Q: What does DFT-r2SCAN give for vacancy-assisted diffusion of substitutional Be on Zn sites in wurtzite zinc(II) oxide in P6_3mc, no. 186 (path: the lowest for long-range travel, charge -2) (remark: a rival form or path lies close; not checked against measurements)?
A: The migration volume (positive if pressure raises the barrier) is 7.5 Å^3, the strain derivative of the migration barrier for biaxial strain in the (001) plane (tensile positive) is -97 meV/%, the smallest signed change in migration barrier per unit tensile strain over all orientations, uniaxial stress along [100] is -41 meV/% and the max. dE_m/dε over orientations (uniaxial stress ∥ [100], tensile ε > 0) is -18 meV/%.

Q: What does DFT-HSE06 give for a-ZrO2/a-Al2O3 interface with a nearby oxygen vacancy (0.6 Å into the amorphous ZrO2 from interface 1, total charge +2, reaction: H in the O vacancy + H on a nearby anion → the vacancy + H2) (remark: one path at one site in one model; the vacancy has moved by the end; the reactants have a lower arrangement; the products have a lower arrangement; not checked against measurements)?
A: The reaction energy is -1.03 eV.

Q: What does RPBE give for an As dangling bond (backed by two Ga and one In) near the interface of Al2O3 on In0.5Ga0.5As(110) (1.0 Å into the In0.5Ga0.5As from interface 1, the upper (110) face of In0.5Ga0.5As against Al2O3, total charge 0, reaction: As• + NH3 → As-NH2 + H) (remark: one path at one site in one model; the released atom ends up bonded, not free; an end point may not be fully relaxed; more than one step, with one saddle converged; not checked against measurements)?
A: The backward barrier is 0.73 eV.

Q: What does DFT-r2SCAN give for an O atom (bonded to 3 Ga; 3.50 Å from the defect) at an O vacancy with one H 3.0 Å away (charge -1; as H on metal; the missing O was bonded to 3 Ga; the metals nearest to the vacant site are Ga at 1.0 Å, Ga at 1.8 Å, Ga at 2.5 Å, Ga at 3.0 Å and Ga at 3.2 Å) in amorphous Ga2O3 (remark: such values missed their lab check; a learned potential made the glass; metals trap two of the electrons; includes a lasting rearrangement of the glass)?
A: The NQCC C_Q for ¹⁷O is 6.48 MHz and the asymmetry parameter η of the electric field gradient tensor is 0.15.